First-principles data

indium gallium zinc oxide (InGaZnO₄) [P2/m, No. 10], nearest-neighbor Sn_In–Va_O pair, ordered cation arrangement, In site coordinated by 6 O (mean bond 2.19 Å), O site coordinated by 1 Ga + 3 In (mean bond 2.15 Å), magnetization 0 μB in the +3 charge state and 1 μB in the +2 charge state, metastable geometry in the +2 charge state
functional: HSE06
remark: one charge is never the lowest (negative U); the pair isn't bound at some charges; one vibration describes it poorly; such barriers missed their lab check, and real ones can be far lower
classical h⁺ capture barrier (CCD curve crossing, q_initial = +2): 0.86 eV

beta-Ga2O3 [C2/m], vacancy of O, on the O site with 3 Ga neighbours at a mean 1.91 Å, net spin 1 μB at charge +1 and 0 μB at charge 0, in a metastable form at charge 0
functional: DD-r2SCAN
remark: one charge is never the lowest (negative U); such barriers missed their lab check, and real ones can be far lower
classical e⁻ capture barrier (CCD curve crossing, q_initial = +1): 0.11 eV
Marcus-theory energy barrier to electron capture, initial charge +1: 0.05 eV

alpha-quartz SiO2 [P3221], interstitial K, net spin 1 μB at charge 0 and 0 μB at charge -1, in a metastable form at charge 0
functional: HSE06
remark: one charge is never the lowest (negative U); such barriers missed their lab check, and real ones can be far lower
classical e⁻ capture barrier (CCD curve crossing, q_initial = 0): 0.08 eV
Marcus-theory energy barrier to electron capture, initial charge 0: 0.00 eV
Marcus-theory energy barrier to hole capture, initial charge -1: 1.15 eV

monoclinic hafnium(IV) oxide [P2₁/c, No. 14], As_O, O site surrounded by 4 Hf atoms averaging 2.20 Å away, m_tot(q = +3) = 0 μB, m_tot(q = +2) = 1 μB, q = +2 not in its ground-state configuration
functional: HISS
remark: it has rearranged away from the named sites; one charge is never the lowest (negative U); the host also self-traps holes; such barriers missed their lab check, and real ones can be far lower
classical h⁺ capture barrier (CCD curve crossing, q_initial = +2): 1.05 eV
Marcus-theory energy barrier to hole capture, initial charge +2: 0.86 eV

α-Al2O3 [R-3c], Br on O's site, net spin 0 μB at charge +1 and 1 μB at charge 0
functional: r2SCAN
remark: one charge is never the lowest (negative U); one vibration describes it poorly; one charge would lose its carrier to a band; from an extrapolated curve; such barriers missed their lab check, and real ones can be far lower
classical e⁻ capture barrier (CCD curve crossing, q_initial = +1): 0.88 eV
Marcus-theory energy barrier to electron capture, initial charge +1: 0.72 eV
Marcus-theory energy barrier to hole capture, initial charge 0: 1.77 eV

ordered Hf₀.₅Zr₀.₅O₂ [Pc, No. 7], W_Hf, net spin moment: 1 μB for charge -3, 0 μB for charge -4
functional: DD-r2SCAN
remark: such barriers missed their lab check, and real ones can be far lower
classical e⁻ capture barrier (CCD curve crossing, q_initial = -3): 0.08 eV
Marcus-theory energy barrier to electron capture, initial charge -3: 0.08 eV

4H-carborundum [P6₃mc, No. 186], Feᵢ, spin state with total moment 3 μB for defect charge +1 and 2 μB for defect charge 0, metastable form of the defect at charge +1
functional: DD-r2SCAN
remark: from an extrapolated curve; such barriers missed their lab check, and real ones can be far lower
classical e⁻ capture barrier (CCD curve crossing, q_initial = +1): 1.49 eV
classical h⁺ capture barrier (CCD curve crossing, q_initial = 0): 1.30 eV

elemental silicon (Si), nearest-neighbor Va_Si–Liᵢ pair, net spin moment: 2 μB for charge -1, 1 μB for charge -2
functional: r2SCAN
remark: the spin is unsure; one charge would lose its carrier to a band; such barriers missed their lab check, and real ones can be far lower
classical e⁻ capture barrier (CCD curve crossing, q_initial = -1): 0.04 eV
Marcus-theory energy barrier to electron capture, initial charge -1: 0.04 eV
Marcus-theory energy barrier to hole capture, initial charge -2: 1.11 eV